Calculations on Ag2CdSiSe2Te2 [C2] with r2SCAN yield a lattice constant a of 13.65 Å, a lattice constant b of 6.085 Å and a lattice constant c of 6.044 Å.
Calculations on Zr5MoRh4 [P4/mmm] with PET-OMAD-S (machine-learned potential) yield an elastic constant C44 of 42.47 GPa, a Poisson's ratio (Hill average) of 0.382, a longitudinal speed of sound in a polycrystal of 4.834 km/s, a transverse speed of sound in a polycrystal of 2.114 km/s and an elastic Debye temperature of 274.4 K.
With r2SCANh, we obtain for Y3Sc2AlPN5 [P1] (far pair) a calculated widest gap near the Fermi level of 1.487 eV and a calculated gap between filled and empty levels of 1.487 eV.
With r2SCAN, we obtain for Cu12Al3Ag [No. 12] a density of 8.006 g/cm³, a mean distance to the nearest neighbour of 2.544 Å, a lattice constant a of 11.52 Å, a lattice constant b of 7.279 Å, a lattice constant c of 5.209 Å and a β of the conventional cell of 115.3 °.
Calculations on ordered Al0.5Ga0.5N [No. 156] with r2SCAN yield a lattice constant a of 3.146 Å and a lattice constant c of 10.19 Å.
With r2SCAN+rVV10, we obtain for the (11-20) Sr2P surface [No. 166] (4.5 Å film) a surface energy of 0.65 J/m2.
With PBEsol, we obtain for the (100) BaIrSnGe surface [No. 129] (8.4 Å film) (remark: doubtful) a density of states within about 0.2 eV of the Fermi level of 0.410 states/eV per atom.
Calculations on the (110) V2AuS4 surface [No. 44] (15.3 Å film) with r2SCAN yield a density of states within about 0.2 eV of the Fermi level of 0.323 states/eV per atom.
Calculations on Se substituting for C (site 2 of 2) in Hf8C3N2 [C2/m] (1 in 6) with PET-OMat-S (machine-learned potential) yield a substitution energy of 2.46 eV.
With PBEsol, we obtain for substitutional P on the S site (P_S) (3-fold site) in a sheet of Pd3V2S8 (3.12% P) (remark: doubtful: the cells may differ in a second way, such as a distortion that only some of them made, so their differences needn't come from the stated change) a calculated widest gap near the Fermi level of 1.003 eV and a calculated gap between filled and empty levels of 0.223 eV.
Calculations on an ultrathin sheet of ZrNbSe4 [No. 10] (2 layers) with v2-sregTM yield a density of states within about 0.2 eV of the Fermi level of 0.459 states/eV per atom.
With rMS-RPBEl, we obtain for the (110) Pd3Zn2O8 surface [No. 12] (10.0 Å film) a calculated band gap of 0.44 eV.